DFT results

tetragonal SnIn3 in P4/mmm, #123 was studied in DFT (LDA) (remark: doubtful), where its density of states within about 0.4 eV of the Fermi level equals 0.451 states/eV per atom.
Within r2SCAN+SOC, a magnesium substitutional on titanium (11-fold site) in hexagonal SnTi2 in P63/mmc, #194 (1-in-24 replacement) is found to have a density of states within about 0.4 eV of the Fermi level of 0.834 states/eV per atom.
Within DFT-HSE06, monoclinic ZnY2Ge in C2/m, #12 is found to have a density of states within about 0.4 eV of the Fermi level of 0.406 states/eV per atom.
orthorhombic Ni8PdFeMn2 in Amm2, #38 was studied in DFT-HSE06, where its density of states within about 0.4 eV of the Fermi level equals 0.227 states/eV per atom, its spin polarisation near the Fermi level equals -0.89 % and its largest spin moment on one atom equals 3.996 μB.
Within HISS, cubic SnNi2Yb in Pm-3m, #221 is found to have a density of states within about 0.4 eV of the Fermi level of 0.491 states/eV per atom.
Neutral hydrogen at an interstitial site in tetragonal Ga2In6Sr in P4/mmm, #123 (supercell of 36 atoms) was studied in r2SCAN+D3(BJ), where its density of states within about 0.4 eV of the Fermi level equals 0.397 states/eV per atom.
Within DFT-r2SCAN, a neutral Ge vacancy in ScNbGe in I4/mmm (30-atom cell) is found to have a density of states within about 0.4 eV of the Fermi level of 0.836 states/eV per atom.
Within DFT-PBEsol, a lead substitutional on indium (site 2 of 2) in tetragonal In8IrO8 in I4/mmm, #139 (1-in-16 replacement) is found to have a density of states within about 0.4 eV of the Fermi level of 0.270 states/eV per atom, a net spin moment of the cell of 0.000 μB and a largest spin moment on one atom of 0.000 μB.
tetragonal PdMoTa2 in P4/mmm, #123 was studied in DFT-r2SCAN, where its density of states within about 0.4 eV of the Fermi level equals 0.767 states/eV per atom.
A neutral nickel-on-aluminum antisite defect (14-fold site) in tetragonal Al2NiRu2 in I4mm, #107 (supercell of 25 atoms) was studied in DFT-PBEsol, where its density of states within about 0.4 eV of the Fermi level equals 1.089 states/eV per atom.
orthorhombic Nb2TaGe6 in C222, #21 was studied in WC, where its density of states within about 0.4 eV of the Fermi level equals 0.343 states/eV per atom.
Within DFT-HSE06, tetragonal ordered Sr2NiPt3Si3.5Ge0.5 in I-42m, #121 (remark: doubtful: the cells may differ in a second way, such as a distortion that only some of them made, so their differences needn't come from the stated change) is found to have a density of states within about 0.4 eV of the Fermi level of 0.394 states/eV per atom.